First-principles data

the reaction Hf(N(CH3)2)3(NH)* + H* → Hf(N(CH3)2)2(NH)* + HN(CH3)2* on Hf/N-terminated HfN(100) by r2SCAN+rVV10//rev-vdW-DF2 (remark: this method puts whole depositions too far uphill) => reaction energy E_rxn, non-interacting separate adsorbates 1.13 eV
YAG (Y3Al5O12) in Ia-3d, interstitial Cr by r2SCAN meta-GGA (remark: a lower state may be missing) => number of singly occupied orbitals in the +5 charge state 1, number of singly occupied orbitals in the +4 charge state 2, number of singly occupied orbitals in the +3 charge state 3, number of singly occupied orbitals in the +2 charge state 4, number of singly occupied orbitals in the +1 charge state 5, m_loc(Cr), q = +5, PAW-sphere projection 1.07 Bohr magnetons
clean Cu(111) surface, O atom (bonded to P, and to Cu of the surface) of intact adsorbed BuPO3H2, areal coverage of 0.67 per square nanometer by r2SCAN ΔSCF on r2SCAN+rVV10 geometries (remark: its lab check passed, but had no case like this) => O 1s binding energy (referenced to the Fermi level, calibrated to one measured line) 531.35 eV
hexagonal lanthana, defect pair of a Sr-for-La substitution and an Y-for-La substitution, charge 0, spin 1/2, about C1 symmetry, nucleus: La with 7 O at 2.32 to 2.85 Å, 2.85 Å from the atom with the most spin by HSE06 hybrid DFT (remark: a lower, rearranged state exists; the isotropic part lacks core polarization) => eigenvalue of the ¹³⁹La hyperfine interaction tensor with the smallest absolute value -12.1 MHz, middle eigenvalue of the ¹³⁹La hyperfine interaction tensor (ordered by absolute value) -12.3 MHz, principal ¹³⁹La hyperfine coupling of largest magnitude 19.9 MHz
amorphous oxide of In and Zn in the atomic ratio 1:5, Zn atom (bonded to 4 O; 3.35 Å from the defect) (the lower in coupling of 2 such) at an O vacancy (charge 0; the missing O was bonded to 2 In and 2 Zn; nearest metals In at 1.7 Å, Zn at 1.9 Å, Zn at 2.1 Å, In at 2.9 Å and Zn at 3.2 Å) by r2SCAN meta-GGA (remark: such values missed their lab check; a learned potential made the glass; it may ionize in a larger cell) => ⁶⁷Zn C_Q 14.5 MHz, EFG asymmetry parameter η 0.56
Si(100)-(2×1) with 0.5 ML NH2 and 0.5 ML H (one of each on every dimer, NH2 all on one side of the row), band of the twist of NH2 bonded to Hf and Si (one mode per cell) at the reacting site after the step N-H* + Hf(NEtMe)4 → N-Hf(NEtMe)3* + HNEtMe, 1.2 nm² surface cell by DFT (PBEsol) (remark: not checked against measurements; the product may have lower forms) => integrated IR absorption intensity per cell, polarised along the surface normal 0.7 km/mol
5-layer WS2 polytype stacked AbA CaC BcB CbC BcB (anion sites in capitals, lettered from the bottom), sites labeled bottom to top, uppercase for anions and lowercase for cations by rev-vdW-DF2 (remark: not checked against measurements; this method probably binds layers somewhat too strongly) => binding energy per pair of adjacent layers 22.71 meV/Å²
bare Ta(110) surface, ordered monolayer of the sulfonic acid C18H38O3S (R-SO3H → RSO3* + ½ H2, R = octadecyl), coverage 3.72 molecules nm⁻², 2 per surface cell by optB88-vdW on rev-vdW-DF2 geometries (remark: not checked against measurements; noisy by about 0.05 eV) => work function of the surface without the monolayer 4.99 eV